formula  case  functional  result
gas-phase reaction SiCl(CH3)3 + Si(OH)(OSiH3)3 → Si(OH)(CH3)3 + SiCl(OSiH3)3  second reactant: a molecular model of a lone silanol; surface modeled: silica  ωB97X-D3(BJ)  molar activation entropy from infinitely separated reactants along the singlet reaction path at 1 bar and 298 K -224.9 J/(mol K); ΔE_ZPE (singlet TS minus separated reactants) 9.1 kJ mol⁻¹
the gas-phase reaction HN(CH3)2 + Si(CH3)(OSiH3)3 → CH4 + Si(OSiH3)3(N(CH3)2)  second reactant: a molecular model of a methyl; surface modeled: a low-k organosilicate  ωB97X-D3(BJ)  molar activation entropy from infinitely separated reactants along the singlet reaction path at 1 bar and 298 K -174.0 J/(mol K); ΔE_ZPE (singlet TS minus separated reactants) -6.3 kJ mol⁻¹
the gas-phase protolysis SiCl4 + HI → SiCl3I + HCl  -  ωB97X-D3(BJ)  molar activation entropy from infinitely separated reactants along the singlet reaction path at 1 bar and 298 K -130.5 J/(mol K); ΔE_ZPE (singlet TS minus separated reactants) -0.6 kJ mol⁻¹
homogeneous gas-phase protolytic reaction between RhH(CO)₄ and HI producing RhI(CO)₄ and H₂  -  ωB97X-D3(BJ)  molar activation entropy from infinitely separated reactants along the singlet reaction path at 1 bar and 298 K -130.1 J/(mol K); ΔE_ZPE (singlet TS minus separated reactants) 0.6 kJ mol⁻¹
gas-phase reaction of PtCl₂(CO)₂ with HCl giving the oxidative-addition product PtHCl₃(CO)₂  -  ωB97X-D3(BJ)  molar activation entropy from infinitely separated reactants along the singlet reaction path at 1 bar and 298 K -132.2 J/(mol K); ΔE_ZPE (singlet TS minus separated reactants) -1.3 kJ mol⁻¹
exchange reaction BCl₃(g) + SiH₂Cl₂(g) → BHCl₂(g) + SiHCl₃(g)  -  ωB97X-D3(BJ)  molar activation entropy from infinitely separated reactants along the singlet reaction path at 1 bar and 298 K -163.8 J/(mol K); ΔE_ZPE (singlet TS minus separated reactants) 6.5 kJ mol⁻¹
exchange reaction MoF₆(g) + SiH(CH₃)₃(g) → MoHF₅(g) + SiF(CH₃)₃(g)  -  ωB97X-D3(BJ)  molar activation entropy from infinitely separated reactants along the singlet reaction path at 1 bar and 298 K -163.2 J/(mol K); ΔE_ZPE (singlet TS minus separated reactants) 7.3 kJ mol⁻¹
gas-phase abstraction pathway from AlH(CH₃)₂ + NH₂ to Al(CH₃)₂ + NH₃  -  ωB97X-D3(BJ)  entropy of activation at 298 K and 1 bar (doublet pathway, from separated reactants) -154.8 J/(mol K); change in zero-point energy on going from the free reactants to the doublet transition state 14.5 kJ mol⁻¹